{"formula": "RuCuGa₄", "sg": "Pmmm", "case": "+0.75% biaxial strain in the (001) plane", "xc": "MACE-MPA-0 (machine-learned potential)", "average volume per atom [Å³/atom]": 16}
{"formula": "HfZr₂GeO₈", "sg": "P4̄m2", "case": "at 2.5 GPa", "xc": "GGA-PBE", "cell length a [angstrom]": 3.536, "cell length c [angstrom]": 10.64, "D_calc [g/cm³]": 7.013, "mean nearest-neighbor separation [angstrom]": 2.015, "shortest O nearest-neighbour distance [angstrom]": 1.975, "maximum first-shell bond length around oxygen [angstrom]": 2.036}
{"formula": "MgSnCTe", "sg": "R3m", "xc": "GGA-PBEsol", "density of states within about 0.2 eV of the Fermi energy [states/eV per atom]": 0.170, "average electron speed at the Fermi level [10⁵ m/s]": 2.879}
{"formula": "AuTl3", "sg": "Pm-3n", "xc": "GGA-PBE", "average volume per atom [Å³/atom]": 28}
{"formula": "Li2MnN2", "sg": "P-3m1", "case": "-0.75% uniaxial strain along [1-100]", "xc": "optB86b-vdW+U", "highest spin moment of any atom [μB]": 3.277}
{"formula": "LuRe6Sn6", "sg": "P6/mmm", "case": "-2.4% biaxial strain in the (0001) plane", "xc": "PET-OMAD-S (machine-learned potential)", "E_strained − E_unstrained [meV per atom]": 27.61, "average of the two in-plane principal stresses (tension taken as positive) [GPa]": -10.41}
{"formula": "Ga₂AlPAs₂", "sg": "P3m1", "xc": "GGA-PBE", "average volume per atom [Å³/atom]": 23}
{"formula": "Ge3Si3N8", "sg": "Pm", "case": "+2.4% biaxial strain in the (100) plane", "xc": "GGA-PBE", "remark": "doubtful", "E_strained − E_unstrained [meV per atom]": 14.12}
{"formula": "ordered Hg₀.₅Zn₀.₅S", "sg": "Cm", "case": "-0.8% biaxial strain in the (001) plane", "xc": "PET-MAD-S 1.6+D3(BJ) (machine-learned potential)", "E_strained − E_unstrained [meV per atom]": 0.692, "average of the two in-plane principal stresses (tension taken as positive) [GPa]": -0.622}
{"formula": "MoReSe₄", "case": "2D sheet, on the lattice of MoReS4", "xc": "DFT-LDA", "density of states within about 0.2 eV of the Fermi energy [states/eV per atom]": 0.333}
{"formula": "ordered Sn₀.₅Ge₀.₅O₂", "sg": "Cmmm", "case": "-3% biaxial strain in the (010) plane", "xc": "GGA-PBE", "cell length a [angstrom]": 6.331, "b lattice parameter [angstrom]": 6.696, "cell length c [angstrom]": 2.994, "D_calc [g/cm³]": 6.681, "mean nearest-neighbor separation [angstrom]": 1.901, "shortest O nearest-neighbour distance [angstrom]": 1.844}
{"formula": "Ce2ZrO6", "sg": "P-3m1", "xc": "DFT-LDA", "calculated E_g [eV]": 1.7}